Computed values

compound, symmetry, system, functional, remark, result
polar orthorhombic (Pca21) Hf0.5Zr0.5O2 with Ga on 6.25% of the cation sites and compensating vacancies on 1.56% of the O sites, -, "(001) film at -2% biaxial strain, one quasi-random Hf15Zr15Ga2O63 cell, single domain, axis 1 the long one and 3 along the polarization as counted from fluorite", r2SCAN+rVV10, not checked against measurements, elastic constant C11 416 GPa; elastic constant C22 410 GPa; elastic constant C33 429 GPa; elastic constant C23 155 GPa; elastic constant C13 128 GPa; elastic constant C12 192 GPa
amorphous In-Ga-Zn oxide (In:Ga:Zn = 1:1:2), -, "O atom (neighbours Ga at 1.86 Å (which has 4 O), Zn at 2.02 Å (4 O), Zn at 2.10 Å (4 O), In at 2.34 Å (5 O); 2.66 Å from the defect) at interstitial H (charge -1; as H on metal; nearest metals Ga at 1.7 Å, In at 1.9 Å, Zn at 2.7 Å, In at 3.1 Å and Zn at 3.2 Å)", LAK on r2SCAN geometries, "such values missed their lab check; a learned potential made the glass; usually not the lowest form at this charge; the sign means little, as η is near 1", quadrupole coupling C_Q of ¹⁷O 2.05 MHz; field-gradient asymmetry η 0.80
Nb₃Be₂ intermetallic, P4/mbm, r2SCAN structure, LAK, -, ballistic conductance per area (across the (001) plane) 0.896 ×10¹⁵ S/m²; ballistic conductance per area (across the (100) plane) 0.742 ×10¹⁵ S/m²; ballistic conductance per area (across the (110) plane) 0.682 ×10¹⁵ S/m²; ballistic conductance per area (across the (101) plane) 0.879 ×10¹⁵ S/m²; ballistic conductance per area (across the (111) plane) 0.856 ×10¹⁵ S/m²
free-standing (001) slab of tetragonal (P42/nmc) Hf₀.₅Zr₀.₅O₂ with 6 cation layers, -, "indexed on a 3.6 × 3.6 × 5.2 Å cell, Hf and Zr in alternate planes, at -3% biaxial strain, bare", r2SCAN+rVV10, this method missed its lab check, "change from the bulk in the spacing between cation layers 1 and 2 (counted from the surface, mean of both faces) 2.0 %; change from the bulk in the spacing between cation layers 2 and 3 (counted from the surface, mean of both faces) 0.8 %; change from the bulk in the spacing between cation layers 3 and 4 (counted from the surface, mean of both faces) 0.5 %"
OH-terminated m-ZrO₂(1̄11) (4.5 bridging OH nm⁻²), -, "surface Zr atom (bonded to 8 O; 1.9 Å below the adsorbate-free surface's top heavy atom) beside reacted SiH2Cl2 (split into SiH2 (on O) and 2 × Cl (on Zr)), coverage 0.75 per nm²", r2SCAN ΔSCF on r2SCAN+rVV10 geometries, "its lab check passed, but had no case like this; its calibration, in a metal, may not carry over; other products may be lower; less sure for a transition metal in a compound", "core-level Zr 3d5/2 binding energy (from the vacuum level of the adsorbate-free surface, calibrated to one measured line) 186.19 eV"
bare W(110), -, "reaction Ru(EtCp)2 → Ru(EtCp)* + EtCp* (Ru(EtCp)2 = bis(ethylcyclopentadienyl)ruthenium) at a full inhibitor layer of butylphosphonic acid (bound by BuPO3H2 → PC4H10O3* + ½ H2; 5.4 per nm²), less one molecule per cell,, 1.48 nm² cell, gas at 10 Pa", transition-state theory on r2SCAN+rVV10, "not checked against measurements; from a constrained structure, not a true saddle; the inhibitors move aside, over an unknown barrier; the reference layer relaxed to a lower form; with estimated vibrations", log10 of the prefactor of the reaction from the adsorbed state in s⁻¹ (250 °C) 12.6; log10 of the rate constant of the reaction from the adsorbed state in s⁻¹ (250 °C) -76.5
dried a-SiO₂ slab with a free OH coverage of 1.4 nm⁻² and strained Si exposed at the surface, -, "surface O atom (bonded to Si, and to Si of the adsorbate; level with the adsorbate-free surface's top heavy atom) beside reacted SiHCl3 (split into Cl3Si (on O) and H (on Si)), coverage 0.69 per nm²", PBEsol ΔSCF on r2SCAN+rVV10 geometries, "its lab check passed, but had no case like this; one small patch, and a learned potential made the glass; the surface is metastable, as it has a lower form; other products may be lower", "core-level O 1s binding energy (from the vacuum level of the adsorbate-free surface, calibrated to one measured line) 538.09 eV; core-level O 1s binding-energy shift (relative to the substrate's own line) -0.09 eV"
polar orthorhombic (Pca21) HfO2 with Sr on 3.12% of the cation sites and compensating vacancies on 1.56% of the O sites, -, "clamped to the polar phase's (001) plane at -2% biaxial strain, in its own lowest orientation, one quasi-random Hf31SrO63 cell", LDA, not checked against measurements, shortest edge of the pseudocubic cell 4.882 Å; middle edge of the pseudocubic cell 5.089 Å; longest edge of the pseudocubic cell 5.213 Å
"(100)-(2×1) Si₀.₅Ge₀.₅ with a single Cl on each dimer atom, after trading 1.6 Cl per nm² for F", -, "reaction Cl(surface) + 1/2 F2(g) → F(surface) + 1/2 Cl2(g), 1.23 nm² cell", rev-vdW-DF2//r2SCAN+rVV10, r2SCAN+rVV10 missed its lab check on metals; one random arrangement of the alloy, mean reaction energy (from zero up to this coverage) -1.97 eV
CH₃Cl* → CH₃* + Cl* on Si-terminated HfSi(210) (b < c < a), -, -, r2SCAN+rVV10//rev-vdW-DF2, not checked against measurements, reaction energy (each species adsorbed separately) -1.41 eV
La-doped wurtzite Ga₀.₇₅Sc₀.₂₅N with La on 12.5% of cation sites, -, "stress-free, one quasi-random Ga30Sc12La6N48 cell", r²SCAN, not checked against measurements, longitudinal sound speed along c at open circuit 6.50 km/s
non-crystalline TiO₂ with 4.1 surface OH groups per square nanometer, -, "reaction O-H* + MoOF4 → O-MoOF3* + HF, 1.46 nm² cell, gas at 10 Pa", transition-state theory on rev-vdW-DF2//r2SCAN+rVV10, this method missed its lab check on sticking probabilities; one patch of a glass that a learned potential made, "log10 of the net rate per site in s⁻¹, ignoring competing reactions (150 °C) 4.2; log10 of the net rate per site in s⁻¹, ignoring competing reactions (250 °C) 3.7; log10 of the net rate per site in s⁻¹, ignoring competing reactions (350 °C) 3.0; log10 of the net rate per site in s⁻¹, ignoring competing reactions (450 °C) 2.5"
a Si dangling bond (backed by two N and one O) near the interface of Si2N2O on Si(001), -, "3.5 Å into the amorphous Si2N2O from interface 1, total charge 0, reaction: Si• + H2 → Si-H + H", RPBE, one path at one site in one model; not checked against measurements, forward barrier 0.31 eV; reverse barrier 0.01 eV; reaction energy (final less initial state) 0.30 eV
reactant complex of the gas-phase reaction Si(CH3)3(NHSi(CH3)3) + Si(NH2)(OSiH3)3 → Si(CH3)3(NHSi(OSiH3)3) + Si(CH3)3(NH2), -, singlet; second reactant: a molecular model of an amino group on oxide; surface modeled: silicon oxynitride, ωB97X-D3(BJ), -, entropy at 298 K and 1 bar relative to the separated reactants -208.9 J/(mol K); total Hirshfeld charge on the first reactant's atoms 0.03 e
non-crystalline In-Zn oxide of metal composition In:Zn = 1:3, -, "Zn atom (bonded to 4 O; 2.64 Å from the defect) at interstitial H (charge +1; as a hydroxyl; nearest metals Zn at 2.5 Å, In at 2.6 Å, Zn at 2.6 Å, Zn at 2.6 Å and Zn at 2.6 Å)", r²SCAN, "not checked against measurements; a learned potential made the glass; without the cell's charged background, about 0.2 eV higher per unit of positive charge; with the core hole its sign may differ", initial-state Zn 1s binding-energy shift (relative to its element's mean in the defect-free film) -0.05 eV; initial-state Zn 1s binding-energy shift (relative to the same atom without the defect) 0.07 eV
1L-MoS₂ on polar 1L-CuGaP₂Se₆, -, "2×2 on 1×1 cells, the polar layer strained to fit, the polar layer's dipole towards MoS2, which lies on its side with the Cu", rev-vdW-DF2, not checked against measurements, interlayer binding energy 19.23 meV/Å²; interlayer spacing between the facing atomic planes 3.290 Å; electrostatic potential step (vacuum above minus below) 0.164 V
H at the Cu(111)/Ta-terminated rock-salt TaN(111) coincidence interface, -, "most stable interstitial site, one solute atom per 0.72 nm², matched at 13:9 surface cells, rotated by 13.9°, TaN strained by -2.3% and -2.3%", r²SCAN, "not checked against measurements; an idealized interface, with no sites tried inside the TaN; the partner has distorted", segregation energy from an interstitial site in bulk Cu (negative if bound) -0.63 eV
bare TiN(100), -, "MoO2Cl2 adsorbed on a full inhibitor layer of CF3COOH (bound by CF3COOH → C2O2F3* + ½ H2; 5.6 per nm²), less one molecule per cell,, 1.78 nm² cell, gas at 10 Pa", transition-state theory on r2SCAN+rVV10, not checked against measurements; with estimated vibrations, "log10 of the equilibrium fractional coverage by the intact molecule, ignoring reactions (400 °C) -0.2"
oxygen interstitial near the interface between orthorhombic HfO₂(100) and amorphous SiO₂, -, "6.2 Å into the amorphous SiO2 from interface 2, bonded to 2 Si at charge 0, bonded to 2 Si at charge -2", HISS, one site in one model; the defect moves or rebonds away from this site; its depth differs with its charge; the same calculation in HSE06 missed its lab check, effective correlation energy U (charge -1) -0.63 eV
amorphous InGaZnO₄ quenched at 270 K/ps, -, "O atom (bonded to 1 In and 3 Zn; 3.93 Å from the defect) at an O vacancy (charge 0; the missing O was bonded to 2 In, 1 Ga and 1 Zn; nearest metals Zn at 1.8 Å, In at 1.9 Å, In at 2.7 Å, Ga at 3.3 Å and Ga at 3.5 Å)", r²SCAN, not checked against measurements; a learned potential made the glass; includes a lasting rearrangement of the glass; with the core hole its sign may differ, initial-state O 1s binding-energy shift (relative to its element's mean in the defect-free film) -0.42 eV; initial-state O 1s binding-energy shift (relative to the same atom without the defect) -0.36 eV
amorphous HfO2 with 6.7 OH per nm², -, "HfCl4 adsorbed on a full inhibitor layer of iodoethane (bound by EtI → C2H5* + I*; 1.7 per nm²), 1.19 nm² cell", transition-state theory on r2SCAN+rVV10, not checked against measurements; one patch of a glass that a learned potential made; with estimated vibrations, Arrhenius activation energy of molecular desorption (250 °C) 1.73 eV; log10 of the prefactor of molecular desorption in s⁻¹ (250 °C) 18.2; log10 of the rate constant of molecular desorption in s⁻¹ (150 °C) -2.4; log10 of the rate constant of molecular desorption in s⁻¹ (250 °C) 1.6; log10 of the rate constant of molecular desorption in s⁻¹ (350 °C) 4.2
antipolar orthorhombic Pbca ZrO₂ with a germanium cation fraction of 6.25%, -, "clamped to the polar phase's (001) plane at +3% biaxial strain, in its own lowest orientation, one quasi-random Zr30Ge2O64 cell", r2SCAN+rVV10, not checked against measurements, shortest edge of the pseudocubic cell 4.894 Å; middle edge of the pseudocubic cell 5.193 Å; longest edge of the pseudocubic cell 5.455 Å
cyclo[CH2CH2CH2CH2CH2CH2CHCH] adsorbed on Cu(111), -, -, optB88-vdW//rev-vdW-DF2, the same calculation in rev-vdW-DF2 missed its lab check on binding energies, harmonic free energy of adsorption at 10 Pa (200 °C) 0.40 eV; harmonic free energy of adsorption at 10 Pa (300 °C) 0.67 eV; harmonic free energy of adsorption at 10 Pa (400 °C) 0.93 eV
the reaction CH3OH* → CH3O* + H* on Mo(110) precovered with 10.7 F per nm², -, 1.12 nm² cell, optB88-vdW//rev-vdW-DF2, not checked against measurements; the layer rearranges into a lower form than its reference; the layer has a lower arrangement that the search missed, reaction energy (each species adsorbed separately) -1.23 eV